First-principles data

compound & symmetry & case & functional & remark & result & lab value \\
\hline
Si & I-43m, no. 217 & P substitutional (site 2 of 4), 2.17% P & GGA-PBEsol & doubtful: the moment doesn't fit the electron count, so bands are partly filled on this k-mesh & calculated largest eigenvalue gap in the neighborhood of the Fermi level 1.144 eV; calculated ε(lowest unoccupied) − ε(highest occupied) 0.000 eV & undoped Si (diamond structure, Fd-3m): band gap 1.12 eV \\
As3SbSe3Te3 & P1, no. 1 & substitutional Sn impurity at the As site (next to 3 Se and 3 Te), 1 in 9 & LDA & doubtful: it includes the strain energy of another functional's geometry & substitution energy E_sub -0.60 eV & - \\
CeTe & Pm-3m, no. 221 & - & r²SCAN+D3(BJ) & - & total magnetic moment per atom 0.92 μB per atom & - \\
(0001)-oriented Mo3TlTe3 surface & P63/m, no. 176 & 11.4 Å film & GGA-PBEsol & - & average distance from each atom to its closest neighbor 2.786 Å; distance between the top and bottom atomic planes of the slab 9.310 Å; separation of the closest pair of atoms 2.458 Å & - \\
Sn3SSe5 & R3, no. 146 & - & PBE+D3(BJ) & - & V/N 25.0 Å³ per atom & - \\
(100)-oriented In3GaTe2Se2 surface & C2, no. 5 & 12.2 Å film & HSE & doubtful: the cells may differ in a second way, such as a distortion that only some of them made, so their differences needn't come from the stated change & E_vac − E_VBM 5.32 eV & - \\
Al4GeO8 & C2/m, no. 12 & - & r²SCAN & - & calculated largest eigenvalue gap in the neighborhood of the Fermi level 4.766 eV; calculated ε(lowest unoccupied) − ε(highest occupied) 4.766 eV & - \\
Ni6Sn2BiSb & Pmm2 & - & r²SCAN & doubtful: it includes the strain energy of another functional's geometry & formation energy per atom -0.04 eV/atom & - \\
Si6GeC3Sn2 & Cm, no. 8 & - & GGA-PBE & - & calculated band gap Eg 0.00 eV & - \\
(11-20)-oriented In3P2As surface & P3m1, no. 156 & 6.3 Å film & r²SCAN & - & average distance from each atom to its closest neighbor 2.551 Å; distance between the top and bottom atomic planes of the slab 4.854 Å; separation of the closest pair of atoms 2.514 Å & - \\
Ta5Nb & P2/m, no. 10 & - & rSCAN & - & calculated band gap Eg 0.00 eV & - \\
MgZn4S5 & R3m & - & GGA-PBE & - & formation energy per atom -0.92 eV/atom & - \\